Computed values

| crystal | space group | system | functional | remark | result | measured |
|---|---|---|---|---|---|---|
| BaSrAg$_{2}$AsSb | Imm2 | - | BEEF-vdW | doubtful: it includes the strain energy of another functional's geometry | formation energy -0.76 eV/atom | - |
| AgIn$_{2}$PSe$_{2}$ | I$\bar{4}$m2 | - | DFT-PBEsol | without LO-TO splitting | highest zone-center phonon 306 cm-1 | - |
| Ti2Pt3 | Cmcm | (010) surface, 4.7 Å film | rev-vdW-DF2 | - | work function 4.71 eV | - |
| Y2Ta2C3 | C2/m | (001) surface, 5.4 Å film | r2SCAN+D3(BJ) | - | density of states within about 0.2 eV of the Fermi level 0.628 states/eV per atom | - |
| NbMo8 | I4/mmm | - | DFT (r2SCAN) | - | density of states within about 0.2 eV of the Fermi level 0.501 states/eV per atom | - |
| Ta$_{2}$VO$_{6}$ | C2/m | (010) face, 7.4 Å thick film | DFT (r2SCAN) | - | largest spin moment on one atom 2.346 μB | - |
| VPt3 | Pm-3m | Ge substituting for V, 1 in 8 | mBEEF | doubtful | net spin moment of the cell 10.26 μB | - |
| La$_{4}$As$_{3}$N | Pm$\bar{3}$m | - | MACE-MPA-0 (machine-learned potential) | - | formation energy -1.28 eV/atom | - |
| Nb4ZnSnC2 | P-6m2 | (11-20) surface, 7.9 Å film | DFT (r2SCAN) | - | mean distance to the nearest neighbour 2.267 Å; distance between the film's outermost nuclei 7.125 Å; shortest distance between two atoms 2.077 Å | - |
| TiTaW | P3m1 | - | DFT-PBEsol | - | bulk modulus 206 GPa | - |
| Ag$_{4}$TiTe$_{4}$ | I$\bar{4}$2m | - | hybrid DFT (HSE06) | - | density 6.132 g/cm³; mean distance to the nearest neighbour 2.709 Å; lattice constant a 6.492 Å; lattice constant c 12.72 Å; mean distance from Ag to its 4 nearest neighbours 2.794 Å | - |
| Y$_{3}$PTe$_{2}$ | - | thin film exposing the (10$\bar{1}$0) face, roughly 11 angstroms thick, using the ordered phase's crystallographic axes, outermost tellurium atoms replaced by sulfur | hybrid DFT (HSE06) | - | density of states within about 0.2 eV of the Fermi level 0.444 states/eV per atom | - |
| Ba3La4O9 | R3 | S substituting for O (site 3 of 3), 1 in 18 | SevenNet-0 (machine-learned potential) | - | substitution energy 1.94 eV | - |
| Zr$_{4}$CoAg | P4/mcc | - | DFT-PBEsol | - | volume 19.2 Å³/atom | - |
| W$_{3}$Pd$_{13}$ | Amm2 | niobium dopant on a tungsten site (next to 11 Pd and 1 W), on 1 of 6 sublattice sites | r2SCAN+D3(BJ) | - | density of states within about 0.4 eV of the Fermi level 0.695 states/eV per atom | - |
| AgSnBi | F$\bar{4}$3m | gold dopant on a silver site, 25% Au doping | vdW-DF3-opt2 | doubtful | density of states within about 0.4 eV of the Fermi level 0.358 states/eV per atom | - |
| WMoS$_{3}$Te | Pm | - | PET-OMat-S+D3(BJ) (machine-learned potential) | - | bulk modulus 54 GPa | - |
| AgBrCl | - | neutral silver vacancy in a sheet, supercell size: 36 atoms, reference: pure elements | BEEF-vdW | doubtful: it includes the strain energy of another functional's geometry | formation energy 1.50 eV | - |
| Fe$_{5}$Ge$_{3}$ | Im$\bar{3}$m | - | DFT (LDA) | - | magnetic moment 0.48 μB/atom | Fe5Ge3 (B8_2, P63/mmc): saturation moment per atom 1 μB (0 K) |
| Ag2In3 | C2/m | - | TM | doubtful: it includes the strain energy of another functional's geometry | formation energy -0.01 eV/atom | - |
| Mg$_{2}$PtPd$_{3}$ | Cmmm | (010) face, 18.2 Å thick film | HSEsol | doubtful: it includes the strain energy of another functional's geometry | surface energy 1.48 J/m2 | - |
| AuSnBi | F$\bar{4}$3m | (110) face, 12.1 Å thick film | DFT (r2SCAN) | - | surface energy 0.42 J/m2 | - |
| BaRu$_{2}$Ge$_{2}$ | Fddd | (010) face, 10.5 Å thick film | r2SCAN+SOC | - | density of states within about 0.2 eV of the Fermi level 0.595 states/eV per atom | - |
| Rh$_{2}$Cu | P$\bar{3}$m1 | cobalt dopant on a copper site, on 1 of 9 sublattice sites | DFT (r2SCAN) | doubtful | net spin moment of the cell 3.913 μB | - |